| Compound | Symmetry | Case | Theory | Remark | Result |
|---|---|---|---|---|---|
| α-cristobalite SiO2(101) with a single-silanol density of 4.9 nm⁻² | - | gain peak (mostly the O-H stretch of hydrogen-bonded OH bonded to Si; the lower in wavenumber of 2 such) in the infrared difference spectrum (after less before, reacting groups only, field normal to the surface, 20 cm-1 line width) of the step O-SiMe3* + SiH(NMe2)3 → O-SiH(NMe2)2* + SiMe3(NMe2) (earlier: SiMe3(NMe2) binds at O-H and loses NMe2 as HNMe2), A_cell = 1.6 nm² | r²SCAN+rVV10 | not checked against measurements; the product may have lower forms | infrared intensity gained (per cell, as that of one line of the same height) 770 km/mol |
| bare (110)-oriented Mo | - | band of the antisymmetric deformation of CH3 bonded to C (the higher in wavenumber of 2 such; 2 modes per cell) at the reacting site after the step ZnEt2 → ZnEt* + Et*, A_cell = 1.1 nm² | r²SCAN+rVV10 | such values missed their lab check in r2SCAN+rVV10; the product may have lower forms | harmonic wavenumber (intensity-weighted mean) 1480 cm-1; harmonic wavenumber with D in place of H 1063 cm-1 |
| zinc-blende GeSi | F-43m | Fe on Si's site, ordered model, charge -2, 4 unpaired electrons, no free-carrier scattering, 1e20 defects/cm³ | PBEsol (partly with r²SCAN force constants) + T-matrix and Boltzmann transport | the same calculation in r2SCAN missed its lab check on dopants that give free carriers; leaves out scattering by the defect's spin or reorientation; the real, disordered material conducts heat much less well; sensitive to a small gap between the defect's levels | reduction of the lattice thermal conductivity at 300 K 63 %; added thermal resistivity at 300 K 16 m K/kW |
| Ti | P6_3/mmc, #194 | S–vacancy complex, equilibrated vacancies, P_H2S = P_H2 = 1 bar, provided no compound phase forms | r²SCAN+rVV10 on rescaled r²SCAN geometries | not checked against measurements; beyond the dilute limit, so only a formal value | log10 of the solubility in S atoms per host atom (100 °C) 14.9; log10 of the solubility in S atoms per host atom (400 °C) 7.5; log10 of the solubility in S atoms per host atom (800 °C) 4.2 |
| hydroxylated (111) surface of bixbyite In2O3 with a bridging OH density of 3.4 nm⁻² | - | band of the antisymmetric Hf-Cl stretch of Cl bonded to Hf (mixed with the antisymmetric In-O stretch of OH bonded to three In; the lower in wavenumber of 2 such; one mode per cell) at the reacting site after the step O-H* + HfCl4 → O-HfCl3* + HCl, A_cell = 1.8 nm² | rev-vdW-DF2 | not checked against measurements; noisy force constants; the product may have lower forms; less sure, as it couples to atoms that were held | infrared intensity (per cell, field normal to the surface) 1.0 km/mol |
| polar orthorhombic (Pca21) HfO2 with Ce on 12.5% of the cation sites | - | (001) film at -2% biaxial strain, one quasi-random Hf28Ce4O64 cell | HSE06 on r²SCAN+rVV10 geometries | not checked against measurements | theoretical band gap (counting any defect levels) 4.02 eV |
| additional O atom in a-Ni55W45 | - | in one cell, at the highest saddle of the easiest endless path, with nearby atoms Ni 1.85, W 2.04, W 2.05, W 2.07, Ni 2.14, W 2.49 Å away, without zero-point energy | r2SCAN meta-GGA | not checked against measurements; the glass itself settled at a site, which makes this unsure; a most stable site has a host atom moved to another place, and a lower one may have been missed; for H in metallic glasses such barriers are mostly above the measured ones; a learned potential made the glass | activation energy of diffusion 1.79 eV |
| initially bare rutile GeO2(110), after adsorbing 5.6 HF per nm² | - | reaction HF(g) → HF(surface, split or whole), 1.07 nm² cell | RPBE//r²SCAN+rVV10 | not checked against measurements; sensitive to the slab's thickness | mean reaction energy (from zero up to this coverage) -0.82 eV; mean reaction energy (from 3.7 per nm² up to this coverage) -0.59 eV |
| a-InGaZnO4 (6.9 OH/nm²) | - | band of the antisymmetric W-F stretch of F bonded to W (the higher in wavenumber of 2 such; 2 modes per cell) at the reacting site after the step O-WF5* + H2O → O-WF4(OH)* + HF (earlier: WF6 binds at O-H and loses F as HF), A_cell = 1.2 nm² | rev-vdW-DF2 | such values missed their lab check in r2SCAN+rVV10; one small patch, and a learned potential made the glass; the product may have lower forms; less sure, as it couples to atoms that were held | harmonic wavenumber (intensity-weighted mean) 550 cm-1 |
| non-crystalline MgSiO3 | - | reaction Mg-O + H2 → Mg-H + H-O of one molecule with one Mg-O bond, for a single typical 2.03 Å bond, target Mg 5-fold coordinated by O, leaving O attached to 1 Si and 2 Mg at 121° and 124° to the bond | PBE0-D3(BJ) on r²SCAN+rVV10 geometries | barely checked against measurements; a learned potential made the glass; other bonds change too; probably about 0.2 eV too low, to judge by coupled cluster on molecules; the search is unsure in glasses with a metal | transition-state energy (relative to the free gas and the empty glass) 2.05 eV; activation barrier (from the molecule's lowest state beside the bond) 1.78 eV |
| AlN(0001) with three F for every four top Al atoms and adsorbed WF6 | - | undissociated, 1.00 molecules/nm² | ωB97M-V//r²SCAN+rVV10 | not checked against measurements; the slab has an unscreened polarization field; a bond of the surface opens | adsorption energy (negative if bound) -2.11 eV |
| amorphous In-Zn oxide (In:Zn = 1:1) | - | O atom (neighbours Zn at 1.93 Å (which has 4 O), Zn at 1.97 Å (4 O), In at 2.11 Å (6 O), Zn at 2.11 Å (4 O)), defect-free, quenched sample 5, 1 eV broadening, energy scale calibrated to ZnO's measured peak | LAK with a full core hole on r²SCAN geometries | such values missed their lab check; a learned potential made the glass | onset of the O K-edge absorption (where the cross-section reaches 0.25 Mb) 532.10 eV; centroid of the O K-edge absorption (over 528 to 548 eV) 538.35 eV; peak energy of the O K-edge absorption (the only peak) 535.4 eV |